alpha-cristobalite O2Si (P4_12_12), (001)-oriented surface, thickness t = 8.8 Å by rev-vdW-DF2 (remark: doubtful: it includes the strain energy of another functional's geometry) => surface energy 2.0 J/m2; vs experiment: O2Si (amorphous): mean surface energy = 0.259 J/m² (296 K, surface in air, HF solution calorimetry)
BC5Li (Amm2), (010)-oriented surface, thickness t = 7.6 Å by PBEsol (remark: doubtful: it includes the strain energy of another functional's geometry) => surface energy 3.4 J/m2
CoNiRu2 (Pmmm) by SevenNet-l3i5 (machine-learned potential) => bulk modulus 247 GPa
WMoS2Se2 (Pm) by optB86b-vdW (remark: doubtful: it includes the strain energy of another functional's geometry) => energy of formation -0.8 eV/atom
Ta2TiVSi8 (Cm) by PET-MAD-S 1.6 (machine-learned potential) => shear modulus (Hill average) 87.98 GPa, Young's modulus (Hill average) 220.5 GPa, highest zone-centre vibration of the computed cell 483.7 cm⁻¹
CoFePd (I4mm), (100)-oriented surface, thickness t = 5.8 Å by PBE => mean distance to the nearest neighbour 2.445 Å, distance between the film's outermost nuclei 4.149 Å, shortest distance between two atoms 2.341 Å
Ba2BiO6Ta (C2/m), (010)-oriented surface, thickness t = 9.1 Å by r²SCAN => surface energy 0.9 J/m2
Al2As3In2Sb (R3m) by PBE+D3 => calculated widest gap near the Fermi level 0.335 eV, calculated gap between filled and empty levels 0.335 eV